Calculated properties

Compound; Space group; Case; Method; Remark; Result
tetragonal CrTi₂Ge₂; P4/mbm; W(Ti), sublattice concentration 1/12; DFT-HSE06; -; substitution energy 1.94 eV
rhombohedral LiFeTi₂O₆; R3; -; DFT-HSE06; not the ground state; bulk modulus 167 GPa
Mn3Si4; I4/mmm; -; MACE-MPA-0 (machine-learned potential); -; "shear modulus (Hill average) 56.17 GPa; Young's modulus (Hill average) 150.4 GPa; elastic constant C11 234.4 GPa; elastic constant C12 123.2 GPa; elastic constant C13 95.09 GPa; elastic constant C33 309.4 GPa"
YCuO3; Pnma; (100) surface, 9.3 Å film; DFT-r2SCAN; -; electron affinity 5.60 eV
rhombohedral ordered In₀.₂₅Ga₀.₇₅P₀.₂₅As₀.₇₅(112̄0); R3m; thickness t = 6.1 Å; DFT-PBEsol; -; surface energy 0.68 J/m2
triclinic Hf₂Nb₂TaTi₃C₈; P1; -; MACE-MPA-0 (machine-learned potential); -; formation energy -0.83 eV/atom
tetragonal TiFe₂Al₅; I4/mmm; -; MACE-MPA-0 (machine-learned potential); "doubtful: it relaxed to a cell whose proportions differ from the given one's by over 8%; without LO-TO splitting"; highest zone-center phonon frequency 378 cm-1
Fe2Al; I41/amd; (110) surface, 6.3 Å film; DFT-PBEsol; -; "density of states within about 0.2 eV of the Fermi level 0.882 states/eV per atom; spin polarisation near the Fermi level -49.34 %; largest spin moment on one atom 2.545 μB"